Simulation summary

LAK with a full core hole on r2SCAN geometries run on underdense amorphous InGaZnO4 of density 4.75 g/cm³, hydroxyl's O at interstitial H (charge +1) (remark: such values missed their lab check; a learned potential made the glass; some sites include a lasting rearrangement of the glass) finished: scatter (1σ) of the shift of the centroid of the O K-edge absorption (over 16 sites) = 0.23 eV, shift of the centroid of the O K-edge absorption (relative to the same atom without the defect, mean over the 3 sites where it's bonded to 2 In) = 0.97 eV, shift of the centroid of the O K-edge absorption (relative to the same atom without the defect, mean over the 3 sites where it's bonded to 2 In and 1 Zn) = 0.73 eV, shift of the centroid of the O K-edge absorption (relative to the same atom without the defect, mean over the 6 sites where it's bonded to 1 In and 2 Zn) = 0.81 eV